At the PBEsol ΔSCF on r2SCAN+rVV10 geometries level, a Cl atom (in Cl4W; bonded to W, and to 2 Cu of the surface) of the adsorbed product of the step WCl5 → WCl4* + Cl* on pristine Cu(111) (coverage 1.14 per nm²) (remark: its lab check passed, but had no case like this; may be in another magnetic state; the product may have lower forms) shows a Cl 2p3/2 binding energy (referenced to the Fermi level, calibrated to one measured line) of 198.58 eV. According to r2SCAN ΔSCF on r2SCAN+rVV10 geometries, a Cl atom (in Cl3Ti; bonded to Ti) of the adsorbed product of the step TiCl4 → TiCl3* + Cl* on pristine W(110) (coverage 0.88 per nm²) (remark: its lab check passed, but had no case like this; the product may have lower forms) has a Cl 2p3/2 binding energy (referenced to the Fermi level, calibrated to one measured line) of 198.30 eV. At the PBEsol ΔSCF on r2SCAN+rVV10 geometries level, a Cl atom (in Cl2HSi; bonded to Si, and to Al of the surface) of reacted SiHCl3 (split into Cl2HSi (on Al and N) and Cl (on Al)) on bare AlN(10-10) (coverage 1.08 per nm²) (remark: its lab check passed, but had no case like this; other products may be lower) shows an EB(Cl 2p3/2) (adsorbate-free surface E_vac = 0, calibrated to one experimental line) of 205.22 eV. According to PBEsol ΔSCF on r2SCAN+rVV10 geometries, a Cl atom (in Cl4W; bonded to W, and to Ti of the surface; one of 4 alike) of reacted WCl6 (split into Cl4W (on N and Ti) and 2 × Cl (on Ti)) on clean TiN(100) slab (coverage 0.86 per nm²) (remark: its lab check passed, but had no case like this; other products may be lower) has a Cl 2p3/2 binding energy (referenced to the Fermi level, calibrated to one measured line) of 199.14 eV. At the r2SCAN ΔSCF on r2SCAN+rVV10 geometries level, a Cl atom (bonded to Cl) of intact adsorbed Cl2 on hydroxyl-covered wurtzite-type ZnO(0001) bearing 5.6 bridge-bonded OH groups per square nanometer (coverage 0.92 per nm²) (remark: its lab check passed, but had no case like this; the slab has an unscreened polarization field; partly dissociated, with a bond stretched by over 18%; the slab's own field lowers the top's lines by roughly 0.2 eV against the substrate's; at best metastable, as a reacted form is lower; a bond of the surface opens; less sure, as electrons probably drifted into a level that the hole pulls down) shows an EB(Cl 2p3/2) (adsorbate-free surface E_vac = 0, calibrated to one experimental line) of 201.84 eV. According to PBEsol ΔSCF on r2SCAN+rVV10 geometries, a Cl atom (in BCl2; bonded to B) of reacted BCl3 (split into BCl2 (on C and Si) and Cl (on Si)) on clean hexagonal 4H-SiC(11-20) (coverage 0.93 per nm²) (remark: its lab check passed, but had no case like this; other products may be lower; less sure, as electrons probably drifted into a level that the hole pulls down) has an EB(Cl 2p3/2) (adsorbate-free surface E_vac = 0, calibrated to one experimental line) of 205.59 eV. At the HSE06 ΔSCF on r2SCAN+rVV10 geometries level, a Cl atom (in CH3AlClO3; bonded to Al; accepting an H bond from O) of the adsorbed product of the step O-AlMeCl* + O3 → O-AlCl(OOOMe)* (earlier: AlMe2Cl monomer binds at O-H and loses Me as CH4) on hydroxylated α-Al2O3(0001) termination with 15.3 μ-OH/nm² (coverage 0.73 per nm²) (remark: its lab check passed, but had no case like this; the product may have lower forms) shows an EB(Cl 2p3/2) (adsorbate-free surface E_vac = 0, calibrated to one experimental line) of 202.38 eV. According to r2SCAN ΔSCF on r2SCAN+rVV10 geometries, a Cl atom (in ClMoO2; bonded to Mo) of the adsorbed product of the step MoO2Cl2 → MoO2Cl* + Cl* on Mo(110)-(2×1) with 0.5 ML of O in threefold hollow sites (coverage 0.89 per nm²) (remark: its lab check passed, but had no case like this; the product may have lower forms) has a Cl 2p3/2 binding energy (referenced to the Fermi level, calibrated to one measured line) of 198.09 eV. According to HSE06 ΔSCF on r2SCAN+rVV10 geometries, a Cl atom (bonded to C of the surface) of reacted SiCl4 (split into Cl3Si (on O) and CH3Cl (with CH3 from the slab, with no bond to the surface)) on OCH3-functionalized α-cristobalite SiO2(101) (4.9 groups/nm²) (coverage 0.61 per nm²) (remark: its lab check passed, but had no case like this; other products may be lower) has an EB(Cl 2p3/2) (adsorbate-free surface E_vac = 0, calibrated to one experimental line) of 204.54 eV. At the PBEsol ΔSCF on r2SCAN+rVV10 geometries level, a Cl atom (bonded to B) of intact adsorbed BCl3 on clean (100) facet of the cubic polymorph of TaN (distorted structure) (coverage 0.65 per nm²) (remark: its lab check passed, but had no case like this; the thin slab distorts; the surface is metastable, as it has a lower form; the slab is probably too thin, so it may be 0.4 eV off; a bond of the surface opens) shows a Cl 2p3/2 binding energy (referenced to the Fermi level, calibrated to one measured line) of 200.22 eV. According to r2SCAN ΔSCF on r2SCAN+rVV10 geometries, a Cl atom (in Cl3Si; bonded to Si; one of 6 alike) of the adsorbed product of the step Si2Cl6 → SiCl3* + SiCl3* (SiCl3 = trichlorosilyl) on bare Ge(100), with buckled dimers (p(2×2)) (coverage 0.78 per nm²) (remark: its lab check passed, but had no case like this; the product may have lower forms) has an EB(Cl 2p3/2) (adsorbate-free surface E_vac = 0, calibrated to one experimental line) of 204.32 eV. According to PBEsol ΔSCF on r2SCAN+rVV10 geometries, a Cl atom (bonded to Hf; one of 4 alike) of intact adsorbed HfCl4 on NH2-, OH- and NH-terminated amorphous Si2N2O (1.7, 3.4 and 3.4 per nm², respectively) (coverage 0.85 per nm²) (remark: its lab check passed, but had no case like this; one small patch, and a learned potential made the glass; the surface is metastable, as it has a lower form) has an EB(Cl 2p3/2) (adsorbate-free surface E_vac = 0, calibrated to one experimental line) of 203.64 eV. At the PBEsol ΔSCF on r2SCAN+rVV10 geometries level, a Cl atom (bonded to Si) of intact adsorbed SiMe2Cl2 on Ir(111), with a quarter layer of O in fcc hollows (2×2) (coverage 0.98 per nm²) (remark: its lab check passed, but had no case like this; at best metastable, as a reacted form is lower; the hole is probably overscreened in this small cell) shows a Cl 2p3/2 binding energy (referenced to the Fermi level, calibrated to one measured line) of 199.70 eV. According to HSE06 ΔSCF on r2SCAN+rVV10 geometries, a Cl atom (in CH2AlCl; bonded to Al) of reacted AlMe2Cl (split into CH2AlCl (on C), CH3 (on C) and H (on C)) on clean diamond C(100)(2×1), symmetric-dimer reconstruction (coverage 0.99 per nm²) (remark: its lab check passed, but had no case like this; other products may be lower) has an EB(Cl 2p3/2) (adsorbate-free surface E_vac = 0, calibrated to one experimental line) of 205.25 eV. At the HSE06 ΔSCF on r2SCAN+rVV10 geometries level, a Cl atom (bonded to Si, and to Ti of the surface; one of 2 alike) of intact adsorbed SiHCl3 on TiO2(101) (anatase, clean surface) (coverage 0.86 per nm²) (remark: its lab check passed, but had no case like this; at best metastable, as a reacted form is lower) shows an EB(Cl 2p3/2) (adsorbate-free surface E_vac = 0, calibrated to one experimental line) of 206.04 eV. At the r2SCAN ΔSCF on r2SCAN+rVV10 geometries level, a Cl atom (bonded to Ga, and to Si of the surface; one of 2 alike) of intact adsorbed GaCl3 on bare CoSi2(111), ending in a Si-Co-Si trilayer (coverage 0.91 per nm²) (remark: its lab check passed, but had no case like this; partly dissociated, with a bond stretched by over 18%; at best metastable, as a reacted form is lower) shows a Cl 2p3/2 binding energy (referenced to the Fermi level, calibrated to one measured line) of 198.69 eV. At the HSE06 ΔSCF on r2SCAN+rVV10 geometries level, a Cl atom (in Cl4Si2; bonded to Si; one of 3 alike) of reacted Si2Cl6 (split into Cl4Si2 (on Cu and O) and 2 × Cl (on Cu)) on clean Cu2O(111) slab (coverage 0.81 per nm²) (remark: its lab check passed, but had no case like this; another termination may be more stable; the surface is metastable, as it has a lower form; other products may be lower) shows an EB(Cl 2p3/2) (adsorbate-free surface E_vac = 0, calibrated to one experimental line) of 204.82 eV. At the RPBE ΔSCF on r2SCAN+rVV10 geometries level, a Cl atom (in Cl2Ti; bonded to Ti, and to Co of the surface; one of 2 alike) of the adsorbed product of the step TiCl3* → TiCl2* + Cl* (earlier: TiCl4 dissociates at its bond to Cl) on pristine Co(0001) (coverage 1.19 per nm²) (remark: its lab check passed, but had no case like this; the product may have lower forms) shows a Cl 2p3/2 binding energy (referenced to the Fermi level, calibrated to one measured line) of 198.53 eV. According to PBEsol ΔSCF on r2SCAN+rVV10 geometries, a Cl atom (bonded to Cl, and to O and Zr of the surface) of intact adsorbed Cl2 on (-111)-oriented monoclinic ZrO2 after surface hydroxylation (4.5 × 10¹⁴ OH/cm² in bridging sites) (coverage 0.75 per nm²) (remark: its lab check passed, but had no case like this; at best metastable, as a reacted form is lower; a bond of the surface opens; less sure, as electrons probably drifted into a level that the hole pulls down) has an EB(Cl 2p3/2) (adsorbate-free surface E_vac = 0, calibrated to one experimental line) of 205.08 eV. According to HSE06 ΔSCF on r2SCAN+rVV10 geometries, a Cl atom (bonded to P and In of the surface) of reacted ClF3 (split into Cl (on In and P), 2 × F (on In) and F (on P)) on clean InP(110) slab (coverage 0.68 per nm²) (remark: its lab check passed, but had no case like this; other products may be lower) has an EB(Cl 2p3/2) (adsorbate-free surface E_vac = 0, calibrated to one experimental line) of 204.85 eV. According to HSE06 ΔSCF on r2SCAN+rVV10 geometries, a Cl atom (bonded to Hf, and to Hf of the surface; one of 2 alike) of intact adsorbed HfCl4 on bare m-HfO2(001) surface (coverage 0.95 per nm²) (remark: its lab check passed, but had no case like this; the surface is metastable, as it has a lower form; partly dissociated, with a bond stretched by over 18%; a bond of the surface opens) has an EB(Cl 2p3/2) (adsorbate-free surface E_vac = 0, calibrated to one experimental line) of 204.21 eV. At the PBEsol ΔSCF on r2SCAN+rVV10 geometries level, a Cl atom (in Cl3W; bonded to W; one of 3 alike) of the adsorbed product of the step WCl4* → WCl3* + Cl* (earlier: WCl5 dissociates at its bond to Cl) on pristine Pt(111) (coverage 0.94 per nm²) (remark: its lab check passed, but had no case like this; the program warned about the relaxation's electronic state; the product may have lower forms) shows a Cl 2p3/2 binding energy (referenced to the Fermi level, calibrated to one measured line) of 198.32 eV. At the HSE06 ΔSCF on r2SCAN+rVV10 geometries level, a surface Cl atom (bonded to Al of the adsorbate; 0.4 Å below the adsorbate-free surface's top heavy atom) beside reacted AlMe2Cl (split into CH3AlCl2 (with Cl from the slab, on Cl) and CH3 (on Si)) on Si0.5Ge0.5(100)-(2×1) slab whose dimer atoms each carry one Cl (coverage 0.82 per nm²) (remark: its lab check passed, but had no case like this; one random arrangement of the alloy; other products may be lower) shows an EB(Cl 2p3/2) (adsorbate-free surface E_vac = 0, calibrated to one experimental line) of 204.14 eV. According to r2SCAN ΔSCF on r2SCAN+rVV10 geometries, a Cl atom (bonded to Hf; one of 4 alike) of intact adsorbed HfCl4 on amorphous Si3N4 terminated with 4.3 F and 4.3 NH per nm² (coverage 0.86 per nm²) (remark: its lab check passed, but had no case like this; one small patch, and a learned potential made the glass; the surface is metastable, as it has a lower form) has an EB(Cl 2p3/2) (adsorbate-free surface E_vac = 0, calibrated to one experimental line) of 203.92 eV.